Computed values

harmonic transition-state theory on r²SCAN+rVV10//rev-vdW-DF2 predicts that the reaction acac* + CH3OH* → Hacac* + CH3O* on Ru(10-15) (Hacac: acetylacetone (enol), acac: acetylacetonate) (remark: the same calculation in rev-vdW-DF2 missed its lab check on barriers; a lower minimum lies just before the saddle) has a log10 of the forward rate constant in s⁻¹ at 200 °C, per site at unit coverages of 9.2, a log10 of the forward rate constant in s⁻¹ at 300 °C, per site at unit coverages of 9.7 and a log10 of the forward rate constant in s⁻¹ at 400 °C, per site at unit coverages of 10.0.

harmonic transition-state theory on RPBE//rev-vdW-DF2 predicts that CH₃OH* → CH₃O* + H* on Rh(111) already carrying 6.0 × 10¹⁴ Cl adatoms/cm² (periodic surface cell of 1.01 square nanometres) has a base-10 logarithm of the forward reaction rate constant in s⁻¹ at 200 °C of 2.5, a base-10 logarithm of the forward reaction rate constant in s⁻¹ at 300 °C of 4.4, a base-10 logarithm of the forward reaction rate constant in s⁻¹ at 400 °C of 5.7, a base-10 logarithm of the per-site reverse rate constant in s⁻¹ at 300 °C and unit coverages of 9.7 and a log10 of the unblocked reaction probability per gas-surface encounter at 300 °C (no blocking by the layer) of -12.9.

harmonic transition-state theory on optB88-vdW//rev-vdW-DF2 predicts that MoO₂(C₂H₅)F(a) → MoO₂(C₂H₄)F(a) + H(a) on the Mo(110) facet (remark: the same calculation in rev-vdW-DF2 missed its lab check on barriers) has a base-10 logarithm of the forward reaction rate constant in s⁻¹ at 200 °C of 7.7, a base-10 logarithm of the forward reaction rate constant in s⁻¹ at 300 °C of 8.6, a base-10 logarithm of the forward reaction rate constant in s⁻¹ at 400 °C of 9.2 and a base-10 logarithm of the per-site reverse rate constant in s⁻¹ at 300 °C and unit coverages of 2.2.

harmonic transition-state theory on rev-vdW-DF2 predicts that IrF₅(a) → IrF₄(a) + F(a) on the Ir(211) facet (remark: this method missed its lab check on barriers) has a base-10 logarithm of the forward reaction rate constant in s⁻¹ at 200 °C of 11.6, a base-10 logarithm of the forward reaction rate constant in s⁻¹ at 300 °C of 11.8, a base-10 logarithm of the forward reaction rate constant in s⁻¹ at 400 °C of 12.0 and a base-10 logarithm of the per-site reverse rate constant in s⁻¹ at 300 °C and unit coverages of 4.4.

harmonic transition-state theory on rev-vdW-DF2 gives the reaction Mo(NH2)(CO)5* → Mo(CO)5* + NH2* on Mo/N-terminated β-Mo2N(001) (remark: this method missed its lab check on barriers) a base-10 logarithm of the forward reaction rate constant in s⁻¹ at 200 °C of 3.2, a base-10 logarithm of the forward reaction rate constant in s⁻¹ at 300 °C of 5.1, a base-10 logarithm of the forward reaction rate constant in s⁻¹ at 400 °C of 6.5 and a base-10 logarithm of the per-site reverse rate constant in s⁻¹ at 300 °C and unit coverages of -7.6.